Simulation summary

C_Si + H near the 4H-SiC/SiO₂ interface (polar faces), 1.4 Å from the SiO₂/4H-SiC(0001̄) C-face interface (interface 2), on the 4H-SiC side by HISS (remark: one site in one model; not checked against measurements) => passivation reaction energy referenced to H₂ molecules, with the Fermi level at midgap of 4H-SiC (negative = exothermic) 0.37 eV
N on Si's site with added H near the interface of pseudomorphic Si0.75Ge0.25 on Si(001), Si₀.₇₅Ge₀.₂₅ side of interface 1, d = 7.9 Å by HISS (remark: one site in one model; the passivant doesn't stay bonded at the defect; not checked against measurements) => passivation reaction energy relative to H₂ molecules, with the Fermi level at Si₀.₇₅Ge₀.₂₅ midgap (negative if exothermic) -0.50 eV
Sn on Ga's site with added H near the interface of amorphous SiO2 on β-Ga2O3(-201), 2.6 Å inside β-phase Ga₂O₃ from interface #1 by hybrid DFT (HSE06) (remark: one site in one model; not checked against measurements) => passivation reaction energy (negative if exothermic) exchanging atoms with H2 molecules (Fermi level at mid-gap of β-Ga2O3) -0.69 eV
V_O with added H near the a-La₂O₃/a-SiO₂ interface, a-SiO₂ side of interface 1, d = 6.0 Å by hybrid DFT (HSE06) (remark: one site in one model; includes a wider rearrangement of the stack; not checked against measurements) => energy change on passivation, atoms exchanged with H₂ molecules, Fermi level at midgap of amorphous La₂O₃ (negative if exothermic) 0.46 eV
substitutional Sn on an Ga site with added H near the amorphous HfO₂/amorphous InGaZnO₄ interface, a-InGaZnO₄ side of interface 1, d = 1.2 Å by DFT (r2SCAN) (remark: one site in one model; includes a wider rearrangement of the stack; an unsure charge correction; not checked against measurements) => energy change on passivation, atoms exchanged with H₂ molecules, Fermi level at midgap of amorphous InGaZnO₄ (negative if exothermic) -1.62 eV
Ga vacancy with added 2 H near the interface of Si3N4 on the polar faces of Al0.25Ga0.75N, interface 1: metal-face Al₀.₂₅Ga₀.₇₅N(0001)/Si₃N₄, 3.2 Å into Al₀.₂₅Ga₀.₇₅N by DFT (r2SCAN) (remark: one site in one model; not checked against measurements) => passivation reaction energy relative to H₂ molecules, with the Fermi level at Al₀.₂₅Ga₀.₇₅N midgap (negative if exothermic) -4.85 eV
substitutional C on an O site with added H near the amorphous HfO₂/amorphous InGaZn₄O₇ interface, a-InGaZn₄O₇ side of interface 1, d = 3.7 Å by HISS (remark: one site in one model; includes a wider rearrangement of the stack; an unsure charge correction; the passivant doesn't stay bonded at the defect; not checked against measurements) => energy change on passivation, atoms exchanged with H₂ molecules, Fermi level at midgap of amorphous InGaZn₄O₇ (negative if exothermic) -2.47 eV
Ge-Ge + 2H complex at a regular bond near the nitrided GeO₂/Ge(001) interface, in the germanium, 1.1 Å away from interface 2 by DFT (r2SCAN) (remark: one site in one model; not checked against measurements) => passivation energy relative to H₂ molecules (negative if exothermic) with the Fermi level at Ge midgap 0.53 eV
V_O–2H complex near the o-Hf₀.₅Zr₀.₅O₂(100)/a-Al₂O₃ interface, a-Al₂O₃ side of interface 1, d = 0.7 Å by HISS (remark: one site in one model; a lower structure may be missing; not checked against measurements) => passivation energy referenced to molecular H₂, negative when exothermic, with E_F at mid-gap of orthorhombic Hf₀.₅Zr₀.₅O₂ -0.10 eV
B_Si with additional H near the SiO₂/Si(001) interface of model 2, in the silicon, 2.8 Å away from interface 1 by HISS (remark: one site in one model; includes a wider rearrangement of the stack; not checked against measurements) => passivation energy relative to H₂ molecules (negative if exothermic) with the Fermi level at Si midgap 0.21 eV
Si on Ga's site with added H near the interface of Al2SiO5 on GaN(0001), 3.5 Å into the GaN from interface 1, the Ga face, (0001), of GaN against Al2SiO5 by HISS (remark: one site in one model; the passivant doesn't stay bonded at the defect; not checked against measurements) => passivation reaction energy relative to H₂ molecules, with the Fermi level at GaN midgap (negative if exothermic) 1.14 eV
V_O with added H near the a-HfO₂/a-In₃GaZn₂O₈ interface, a-HfO₂ side of interface 1, d = 0.1 Å by hybrid DFT (HSE06) (remark: one site in one model; the defect moves or rebonds away from this site; a lower structure may be missing; the passivant doesn't stay bonded at the defect; includes a wider rearrangement of the stack; not checked against measurements) => energy change on passivation, atoms exchanged with H₂ molecules, Fermi level at midgap of amorphous In₃GaZn₂O₈ (negative if exothermic) -1.78 eV
P on Si's site with added H near the interface of HfO2/SiO2 on Si(001), 3.1 Å beneath the top (001) surface of Si in contact with SiO₂, interface 1 by HISS (remark: one site in one model; the passivant doesn't stay bonded at the defect; not checked against measurements) => passivation energy relative to H₂ molecules (negative if exothermic) with the Fermi level at Si midgap 0.97 eV
O vacancy with added 2 H near the interface of Hf0.5Zr0.5O2/SiO2 on Si(001), 0.1 Å into the amorphous SiO2 from interface 2, the first interface of SiO2 with Hf0.5Zr0.5O2 by hybrid DFT (HSE06) (remark: one site in one model; not checked against measurements) => passivation energy relative to H₂ molecules (negative if exothermic) with the Fermi level at Si midgap -0.59 eV
O vacancy with 2 added H atoms near the amorphous ZrO₂/amorphous SiO₂ interface, a-ZrO₂ side of interface 1, d = 1.2 Å by HISS (remark: one site in one model; the defect moves or rebonds away from this site; a lower structure may be missing; the passivant doesn't stay bonded at the defect; a nearby site is lower; a lower state of another sort isn't counted; not checked against measurements) => energy change on passivation, atoms exchanged with H₂ molecules, Fermi level at midgap of amorphous ZrO₂ (negative if exothermic) -0.72 eV
C on Ga's site with added H near the interface of SiO2 on the polar faces of GaN, 3.7 Å from the SiO₂/Ga-face GaN(0001) interface (interface 1), on the GaN side by hybrid DFT (HSE06) (remark: one site in one model; the passivant doesn't stay bonded at the defect; not checked against measurements) => passivation reaction energy relative to H₂ molecules, with the Fermi level at GaN midgap (negative if exothermic) -0.89 eV
(V_O + 2H) defect near the interface of HfO₂/SiO₂ with Si₀.₇₅Ge₀.₂₅(001) strained to the Si lattice, 2.8 Å from SiO₂/Si₀.₇₅Ge₀.₂₅ interface 1 on the upper (001) face of Si₀.₇₅Ge₀.₂₅, within the amorphous SiO₂ by HISS (remark: one site in one model; not checked against measurements) => passivation reaction energy relative to H₂ molecules, with the Fermi level at Si₀.₇₅Ge₀.₂₅ midgap (negative if exothermic) -2.56 eV
Si on Ga's site with added H near the interface of pseudomorphic Al0.25Ga0.75N on GaN(0001), 4.2 Å into the Al0.25Ga0.75N from interface 1, the Ga face, (0001), of GaN against Al0.25Ga0.75N by HISS (remark: one site in one model; the passivant doesn't stay bonded at the defect; its depth differs with its charge; not checked against measurements) => passivation reaction energy relative to H₂ molecules, with the Fermi level at GaN midgap (negative if exothermic) 1.01 eV
an S vacancy with added H near the interface of amorphous HfO2 on monolayer WS2, 1.5 Å into the monolayer WS2 from interface 1 by HSE06+D3(BJ) (remark: one site in one model; the passivant doesn't stay bonded at the defect; its depth differs with its charge; not checked against measurements) => passivation ΔE referenced to molecular H₂, midgap Fermi level of single-layer WS₂, negative if exothermic -1.22 eV
substitutional C on an O site with added H near the amorphous Al₂O₃/amorphous In₃GaZn₂O₈ interface, a-In₃GaZn₂O₈ side of interface 1, d = 2.3 Å by DFT (r2SCAN) (remark: one site in one model; includes a wider rearrangement of the stack; an unsure charge correction; the passivant doesn't stay bonded at the defect; its depth differs with its charge; not checked against measurements) => energy change on passivation, atoms exchanged with H₂ molecules, Fermi level at midgap of amorphous In₃GaZn₂O₈ (negative if exothermic) -1.39 eV